DFT results

amorphous Ga2O3, reaction Ga-O + HF → Ga-F + H-O of one molecule with one Ga-O bond, at one 1.84 Å bond picked as typical, with the attacked Ga bonded to 5 O, and the leaving O to 3 Ga at angles of 99° and 129° to the bond, in the product
functional: r²SCAN+rVV10
remark: a learned potential made the glass; other bonds change too; the attacked bond doesn't fully break
net atomic charge on the attacked Ga (Bader): 2.00 e
net Bader charge on the departing O: -1.28 e
net atomic charge of the molecule's F from Bader analysis: -0.77 e
Bader charge on the transferred H atom: 0.62 e

InGaZnO₄ (amorphous), reaction Ga-O + H2O → Ga-OH + H-O of one molecule with one Ga-O bond, at one 1.84 Å bond picked for a low transition state and for a low product, with the attacked Ga bonded to 4 O, and the leaving O to 2 Ga and 1 Zn at angles of 111° and 123° to the bond, in the product
functional: r²SCAN+rVV10
remark: a learned potential made the glass; other bonds change too; the molecule splits at another bond first; the attacked bond doesn't fully break
net atomic charge on the attacked Ga (Bader): 1.94 e
net Bader charge on the departing O: -1.29 e
net atomic charge of the molecule's O from Bader analysis: -1.33 e
Bader charge on the transferred H atom: 0.60 e